First-principles data

When Mg3AsN in Cmcm is calculated with r2SCAN meta-GGA, the formation energy is -0.71 eV/atom.
We ran HSE06 hybrid DFT on ordered Ga0.5Al1.5O3 in I41/amd and found that its formation energy is -2.81 eV/atom.
We ran r2SCAN meta-GGA on Sr2Pt2Al in P21/c and found that its formation energy is -0.96 eV/atom.
When Mg4NiTe4 in R3m is calculated with r2SCAN+rVV10, the formation energy is -0.70 eV/atom.
We ran r2SCAN meta-GGA on Ta4GaPb2 in I4/mmm and found that its formation energy is 0.10 eV/atom.
We ran r2SCAN meta-GGA on ZrCuSi in Pnma and found that its formation energy is -0.71 eV/atom.
We ran HSE06+D3 on CdGa2SnAs4 in I-42m and found that its formation energy is -0.26 eV/atom.
When Sm2Ge2O7 (samarium digermanate) in P41212 is calculated with r2SCAN meta-GGA, the formation energy is -2.80 eV/atom.